Simulation summary

With r2SCAN+rVV10, we obtain for YbCl3 in No. 136 an enthalpy of formation of -2.4 eV/atom. In the lab, YbCl3 (C2/m) shows a formation enthalpy of -228.7 kcal/mol (298 K).
With r²SCAN, we obtain for Cu2MgBa6 in No. 71 an average Bader volume per Ba atom of 41.4 Å3, an average Bader volume per Mg atom of 61.1 Å3 and an average Bader volume per Cu atom of 38.5 Å3.
With r²SCAN, we obtain for Zn2Pt5Ge in No. 55 a 5d-projected local density of states at the Fermi level per eV per platinum atom of 0.13, a 3d-projected local density of states at the Fermi level per eV per zinc atom of 0.004, a 4s-projected local density of states at the Fermi level per eV per germanium atom of 0.029 and a 4p-projected local density of states at the Fermi level per eV per germanium atom of 0.16.
Calculations on Zn2IrMgSr in No. 123 with r²SCAN yield an average Bader volume per Sr atom of 22.0 Å3, an average Bader volume per Mg atom of 10.0 Å3, an average Bader volume per Ir atom of 38.6 Å3 and an average Bader volume per Zn atom of 22.6 Å3.
With r2SCAN+rVV10 shifted to the HSE06 gap, we obtain for TmHo2K3Se6 in No. 12 a zero-frequency electronic refractive index of 2.27, a high-frequency dielectric constant of 5.17, a 589 nm refractive index of 2.41, a long-wavelength Δn of 0.120, a birefringence at 589 nm of 0.164 and an Abbe number of 12.
With r2SCAN+U, we obtain for hexagonal NiCsF3 in No. 194 a Ni–F nearest-neighbor distance of 2.02 Å and a Cs–F nearest-neighbor distance of 3.13 Å.
With HSE06, we obtain for Mg2Ru7O18 in P-1 a theoretical bandgap energy of 1.0 eV.
Calculations on RhNiNb6 in No. 200 with r²SCAN yield a dNN(Nb–Nb) of 2.55 Å, a Nb–Ni nearest-neighbor distance of 2.85 Å and a Nb–Rh nearest-neighbor distance of 2.86 Å.